DFT results

PBEsol gives Fe3C in P6322, No. 182 (remark: doubtful) an optical reflectance for 589 nm light of 56.99 %, an index of refraction n for 589 nm light of 2.889, an imaginary part of the refractive index at 589 nm of 3.427 and an imaginary part of the refractive index at 193 nm of 2.355.
r2SCAN gives PbSnIr in P4/nmm, No. 129 (periodic 1/1 multilayer) an optical reflectance for 589 nm light of 58.71 %, an index of refraction n for 589 nm light of 2.906, an imaginary part of the refractive index at 589 nm of 3.591, an index of refraction n for 193 nm light of 1.332 and an imaginary part of the refractive index at 193 nm of 2.272.
HSE06+BSE gives cubic SrTiO3 in Pm-3m an optical reflectance for 589 nm light of 18.96 % and an index of refraction n for 589 nm light of 2.542. In the lab, it shows a refractive index of 2.38 (cubic perovskite, at 633 nm, 298 K).
AM05 gives Ta2ZrN in P4/nmm, No. 129 an optical reflectance for 589 nm light of 54.90 %, an index of refraction n for 589 nm light of 2.616, an imaginary part of the refractive index at 589 nm of 3.183, an index of refraction n for 193 nm light of 1.669 and an imaginary part of the refractive index at 193 nm of 2.534.
r2SCAN predicts that Cu6PtNi in I4mm, No. 107 (periodic 1/1 multilayer) has an optical reflectance for 589 nm light of 65.62 %, an index of refraction n for 589 nm light of 2.196, an imaginary part of the refractive index at 589 nm of 3.916, an index of refraction n for 193 nm light of 1.214 and an imaginary part of the refractive index at 193 nm of 1.827.
HSE06+BSE predicts that cubic perovskite SrSiO3 has an optical reflectance for 589 nm light of 10.82 % and an index of refraction n for 589 nm light of 1.980. Experiment gives SrSiO3 (monoclinic) a refractive index of 1.599 (at 589 nm, smaller of two listed indices).
LDA predicts that WC-type ZrTe has an optical reflectance for 589 nm light of 45.85 %, an index of refraction n for 589 nm light of 3.840, an imaginary part of the refractive index at 589 nm of 2.223, an index of refraction n for 193 nm light of 1.538 and an imaginary part of the refractive index at 193 nm of 2.649.
rSCAN predicts that TiScGe in P4/nmm, No. 129 has an optical reflectance for 589 nm light of 50.89 %, an index of refraction n for 589 nm light of 3.767, an imaginary part of the refractive index at 589 nm of 2.821, an index of refraction n for 193 nm light of 1.793 and an imaginary part of the refractive index at 193 nm of 2.374.
r2SCAN gives Ni2Mn2Pt in P4/m, No. 83 (periodic 1/1 multilayer) an optical reflectance for 589 nm light of 53.68 %, an imaginary part of the refractive index at 589 nm of 3.151, an index of refraction n for 193 nm light of 1.213 and an imaginary part of the refractive index at 193 nm of 1.848.
r2SCAN gives Bi2InAuCuAg in Pm, No. 6 (periodic 2/2 multilayer) an optical reflectance for 589 nm light of 69.75 %, an index of refraction n for 589 nm light of 2.120, an imaginary part of the refractive index at 589 nm of 4.277, an index of refraction n for 193 nm light of 0.859 and an imaginary part of the refractive index at 193 nm of 1.839.
r2SCAN predicts that TaOF2 in P4/mmm, No. 123 (remark: doubtful: two programs disagree under PBEsol) has an optical reflectance for 589 nm light of 82.38 % and an imaginary part of the refractive index at 589 nm of 1.093.
r2SCAN+rVV10 predicts that NbNaO3 in P4mm, No. 99 has an optical reflectance for 589 nm light of 16.41 %, an index of refraction n for 589 nm light of 2.362, an imaginary part of the refractive index at 589 nm of 0.000, an index of refraction n for 193 nm light of 1.120 and an imaginary part of the refractive index at 193 nm of 1.483.